Computed values

## α-quartz silicon dioxide, H–B complex (Hᵢ–B_Si), overall spin moment 1 μB when the defect charge is +1, 0 μB when it is 0
HISS results
remark: such values missed their lab check
relaxation energy (charge 0, from the geometry of charge +1): 2.20 eV

## atomic O adsorbed on Mo(110) precovered with 6.8 O per nm², 1.75 nm² cell
rev-vdW-DF2 results
net Bader charge on the adsorbate: -1.07 e
work function change on adsorption: 0.01 eV
highest harmonic wavenumber of the adsorbate: 480 cm-1

## SiH₂Cl₂* → SiHCl₂* + H* on Ru(0001)
optB88-vdW//rev-vdW-DF2 results
remark: the same calculation in rev-vdW-DF2 missed its lab check; it probably has a faster way to split; no saddle, as the path falls straight to the products; a reactant or product has no intact minimum
energy of the proposed path's top relative to the gas-phase reactant: -0.52 eV

## zinc(II) oxide, vacancy–F complex (v_Zn–F_O), charge +1, spin 1, about Cs symmetry, nucleus: Zn with 4 O at 1.94 to 2.01 Å, 2.01 Å from the atom with the most spin, mean of 2 alike, the higher in isotropic coupling's size of 2 such
DD-PBE0 on HSE06 geometries results
remark: the isotropic part lacks core polarization
isotropic ⁶⁷Zn hyperfine coupling a: -9.56 MHz
axial ⁶⁷Zn hyperfine coupling b (A∥ = a + 2b): -0.96 MHz

## (101̄1)[12̄10] symmetric tilt grain boundary of hcp Hf
r²SCAN results
remark: this method missed its lab check
grain boundary energy: 0.175 J/m²
excess volume per area: 0.09 Å

## surface reaction CH₃C(CH₃)CH₃(a) → CH₃C(CH₂)CH₃(a) + H(a) on the N termination of ε-TaN(101̄1)
rev-vdW-DF2 results
C-H distance in the transition state (breaking bond): 1.47 Å
magnitude of the transition state's imaginary frequency (rigid slab): 703 cm-1
net Bader charge on the adsorbate in the transition state: -0.47 e
zero-point correction to the forward barrier: -0.09 eV

## 4H-SiC (P63mc), Te migration by the vacancy mechanism, path: the lowest for long-range travel within one plane, on Si's site, paired with a vacancy of Si, charge +1
HSE06 results
remark: a rival form or path lies close; the supercell may bias an open shell's anisotropy; not checked against measurements
lowest principal value of the saddle's elastic dipole less the ground state's orientation average (positive if it expands the crystal): 7.1 eV
middle principal value of the saddle's elastic dipole less the ground state's orientation average (positive if it expands the crystal): 15.1 eV
highest principal value of the saddle's elastic dipole less the ground state's orientation average (positive if it expands the crystal): 30.4 eV

## N-doped amorphous Ga-Zn-O (one N_O, Ga:Zn = 1:2), O site originally coordinated by Ga (1.85 Å) and three Zn (1.97, 2.02 and 2.12 Å)
HSE06 results
remark: a learned potential made the glass; not checked against measurements, and a related check on crystals missed; one site in one model
transition level above valence band (+1/-1): 1.60 eV

## hydroxylated monoclinic HfO2(-111), with 2.3 terminal OH and 2.3 bridging OH per nm², gain peak (mostly the O-H stretch of hydrogen-bonded OH bonded to two Hf; the highest in wavenumber of 3 such) in the infrared difference spectrum (after less before, reacting groups only, field normal to the surface, 20 cm-1 line width) of the step (O)2HfCl2* + H2O → (O)2HfCl(OH)* + HCl (earlier: HfCl4 binds at O-H and loses Cl as HCl, then the grafted group loses Cl as HCl to another O-H), 1.3 nm² cell
r2SCAN+rVV10 results
remark: not checked against measurements; the product may have lower forms
infrared intensity gained (per cell, as that of one line of the same height): 14 km/mol

## bare Cu(111), reaction Ru(tmm)(CO)3 → Ru(tmm)(CO)2* + CO* (Ru(tmm)(CO)3 = tricarbonyl(trimethylenemethane)ruthenium) at a full inhibitor layer of 1-hexyne (bound by BuCCH → C6H9* + ½ H2; 6.1 per nm²), less one molecule per cell,, 1.48 nm² cell, gas at 10 Pa
transition-state theory on optB88-vdW//r2SCAN+rVV10 results
remark: not checked against measurements; from a constrained structure, not a true saddle; the inhibitors move aside, over an unknown barrier; the product can fall back, so it assumes a further step that takes 1 s; the top may be a constrained point on the way into the layer; with estimated vibrations
log10 of the net rate per site in s⁻¹, ignoring competing reactions (150 °C): -20.5
log10 of the net rate per site in s⁻¹, ignoring competing reactions (250 °C): -17.0
log10 of the net rate per site in s⁻¹, ignoring competing reactions (350 °C): -15.8

## reaction of H₃O⁺(aq) with the GaN model cluster Ga(OH)₂(H₂O)-NH₂ that hydrolyzes the Ga–N bond, 3 additional explicit water molecules, 1 M etchant, hydrolysis
LC-ωPBE-D3(BJ)/SMD//B3LYP-D4 results
remark: this method missed its lab check; the metal has fewer neighbors than in many solids, so may react far more easily than its film; the metal may hold too few waters; ωB97M-V's barriers on metals are below measured ones
Gibbs energy barrier at 25 °C (largest rise from the reactants or any minimum reached first): 48.1 kJ/mol
log10 of the Eyring rate per bond in s⁻¹ (25 °C, 1 mol/L of etchant): 4.4

## beta-gallia, Ni atom occupying a Ga lattice site (Ni_Ga), charge -1, spin 1, on the Ga site with 6 O at a mean 2.00 Å, about Cs symmetry, nucleus: O with 3 Ga at 1.84 to 2.03 Å and 1 Ni at 2.06 Å, 2.06 Å from the atom with the most spin
r2SCAN on HSE06 geometries results
remark: in a test radical the isotropic part was over 25% off the all-electron value
isotropic ¹⁷O hyperfine coupling a: -21.3 MHz
axial ¹⁷O hyperfine coupling b (A∥ = a + 2b): -5.00 MHz

## clean Si(111)-2×2 with adatoms, reaction B2H6(g) → BH3* + BH3(g) (dissociative adsorption; one BH3 stays on the Si rest atom) at an adatom and the nearest rest atom (bare Si and bare Si), 1.54 nm² cell
r2SCAN+rVV10 results
remark: not checked against measurements
adsorption energy before reaction (negative if bound): -0.29 eV
reaction energy (from the separated reactants to the separated products): 0.55 eV

## hexagonal AlTi₂N (P6₃/mmc, no. 194), vacancy-mediated Co diffusion, Al-site substitutional–vacancy pair, vacancy also on the Al site
optB86b-vdW on r2SCAN geometries results
magnetic moment of Co (in the lowest state): 0.85 μB

## the gas-phase dissociative ionization e⁻ + Co(acac)2 → Co(acac)⁺ + acac + 2 e⁻, acac: acetylacetonato
ωB97M-V//ωB97X-D3(BJ) results
remark: not checked against measurements
thermochemical threshold energy at 0 K: 11.13 eV

## bare, unpassivated (110) NiAl, surface Al atom (bonded to 6 Ni and 4 Al, and to I of the adsorbate; 0.1 Å above the adsorbate-free surface's top heavy atom; one of 2 alike) beside intact adsorbed TiI4, coverage 1.08 × 10¹⁴ cm⁻²
r2SCAN ΔSCF on r2SCAN+rVV10 geometries results
remark: its lab check passed, but had no case like this; at best metastable, as a reacted form is lower
core-level Al 2p3/2 binding-energy shift (relative to the substrate's own line): 0.27 eV
initial-state part of the Al 2p3/2 shift (relative to the substrate's own line): 0.47 eV
final-state (screening) part of the Al 2p3/2 shift (relative to the substrate's own line): -0.20 eV

## gas-phase reaction [GeH2]2 → 2 GeH2
a collision-limit estimate on r2SCAN-D4//PBE0-D3(BJ) results
remark: not checked against measurements
log10 of an upper bound on the high-pressure rate constant in s⁻¹ (200 °C): -6.5
log10 of an upper bound on the high-pressure rate constant in s⁻¹ (300 °C): -2.4
log10 of an upper bound on the high-pressure rate constant in s⁻¹ (400 °C): 0.4

## β-Si3N4 (P63/m), Ir on Si's site, net spin 0 μB at charge -3 and 1 μB at charge -4
DD-r2SCAN results
remark: a lower electronic state was found; an unsure charge correction; such barriers missed their lab check, and real ones can be far lower
classical capture barrier from the configuration-coordinate curves (electron capture at charge -3): 0.25 eV
Marcus capture barrier (electron capture at charge -3): 0.11 eV

## tetragonal barium titanium oxide (P4mm, no. 99), Na atom occupying a Ti lattice site (Na_Ti), chemical potentials referenced to the elemental phases
r2SCAN with HSE06 band edges results
remark: the perfect host is probably unstable at 0 K; not checked against measurements
formation energy with Fermi level in mid gap: 7.06 eV
most stable charge with Fermi level in mid gap: -3 e

## amorphous phase of In-Ga-Zn-O with 1:3:2 cation stoichiometry, O atom (bonded to 2 Ga and 1 Zn; 3.44 Å from the defect) at interstitial H (charge -1; as a hydroxyl; nearest metals Zn at 2.4 Å, Zn at 2.5 Å, Zn at 2.8 Å, In at 2.9 Å and Ga at 2.9 Å)
HSE06 on r2SCAN geometries results
remark: such values missed their lab check; a learned potential made the glass; metals trap two of the electrons, and in HSE06 such forms are almost never as stable as charge +1
quadrupole coupling C_Q of ¹⁷O: 5.33 MHz

## H₂PO₄⁻-promoted Si–O bond hydrolysis of the SiO₂ cluster model Si(OSiH₃)₂(OH)-OSiH₃ in water, explicit solvation by 3 further H2O, 1 mol dm⁻³ etchant, by an associative mechanism
r2SCAN-D4/SMD//B3LYP-D4 results
remark: this method missed its lab check
Gibbs energy barrier at 25 °C (largest rise from the reactants or any minimum reached first): 58.5 kJ/mol
log10 of the Eyring rate per bond in s⁻¹ (25 °C, 1 mol/L of etchant): 2.6

## the reaction SiIOC(CH3)(CHC(CH3)(O))* → SiOC(CH3)(CHC(CH3)(O))* + I* on Co/Si-terminated CoSi(100)
harmonic transition-state theory on r2SCAN+rVV10//rev-vdW-DF2 results
remark: the same calculation in rev-vdW-DF2 missed its lab check on barriers; the slab's lower magnetic state isn't used
log10 of the backward rate constant in s⁻¹ (300 °C, per site at unit coverages): 8.6

## clean tungsten (110) surface, reaction HfCpCl3 → Hf(C5H5)Cl2* + Cl* (HfCpCl3 = trichloro(cyclopentadienyl)hafnium) at a full inhibitor layer of aniline (bound by aniline → C6H6N* + ½ H2; 2.0 per nm²), less one molecule per cell,, A = 1.48 nm² per cell
r2SCAN+rVV10 results
remark: not checked against measurements
reaction energy (from the separated reactants to the adsorbed products): -2.80 eV

## Ge(SH)₃ + SH dissociation channel of the isolated Ge(SH)₄ molecule
PBE0-D3(BJ)//ωB97X-D3(BJ) results
remark: not checked against measurements
bond dissociation energy at 0 K: 3.02 eV